We ran r2SCAN on La2MgSn8 (P4/mmm) and found that its ρλ along the worst axis is 17.1 ×10⁻¹⁶ Ω m².
We ran r²SCAN+U on AlBa2MoO6 (I4/mmm, no. 139) and found that its average partial charge on barium by Bader partitioning is 1.57 e, its average partial charge on aluminum by Bader partitioning is 2.59 e, its average partial charge on molybdenum by Bader partitioning is 2.59 e and its average partial charge on oxygen by Bader partitioning is -1.39 e.
We ran r2SCAN on CuSr4 (Pm-3m, no. 221) and found that its Re(ε) at 633 nm is -8.4 and its absorptive part ε2 of the complex permittivity for 633 nm light is 6.8.
When Cl6VZr (P-31c, no. 163) is calculated with r²SCAN+U+rVV10, the highest spin moment in any atom-centred sphere is 2.45 μ_B.